DFT results

- yttrium palladium boride Y2Pd6B [R-3m, no. 166], (0001) face, 4.6 Å film: r2SCAN specific surface energy 1.3 J/m^2
- Fe-Co-Pt compound Fe2CoPt [P-6m2, no. 187]: r2SCAN density of electronic states g(E) within roughly 0.4 eV on either side of the Fermi level 0.771 states/eV per atom, near-EF spin polarization -61.00 %, max. atomic spin moment ms 3.106 Bohr magnetons
- Sr-Ag-Ga compound SrAg8Ga4 [C2/m, no. 12], neutral point defect V(Ag) (10-fold site), 26-atom cell: PBEsol+D3(BJ) density of electronic states g(E) within roughly 0.4 eV on either side of the Fermi level 0.331 states/eV per atom
- AlB6N7 [C2, no. 5], neutral point defect H(i), 56-atom cell: HSE06 largest displacement of a host atom 0.416 Å
- MgMn2Cl6 [C2/m]: r2SCAN+rVV10 (remark: not the ground state) average electron effective mass 1.57 m_e
- Sc2AsSe [R-3m, no. 166]: MACE-MPA-0 (machine-learned potential) lowest ω_opt(Γ) (< 0 if imaginary) 136.1 cm⁻¹
- yttrium aluminum nitride Y6Al2N [Fm-3m, no. 225], (111) face, 21.9 Å film: LDA E_vac − EF 3.8 eV
- Pb3Hf2SnO9 [P3m1], P substituting for O (site 2 of 3), 1 in 18: MACE-MPA-0+D3(BJ) (machine-learned potential) substitution energy E_sub 5.3 eV
- Sn2GeSi [Pm]: r2SCAN lattice parameter along the a axis 7.437 Å, lattice constant b 4.289 Å, c lattice constant 10.52 Å
- barium bismuth oxide Ba5Bi2O2 [C2/m, no. 12], (010) face, 11.1 Å film: r2SCAN CBM depth below vacuum 2.0 eV
- indium hafnium oxide In2HfO5, (001)-oriented slab, about 11 Å thick (on the ordered crystal's own axes), with Sc for the outermost In: TASK calculated minimum direct band gap 4.723 eV
- cadmium bromide (CdBr2) [R-3m, no. 166], 2D form, 2 layers: MVS IP 8.0 eV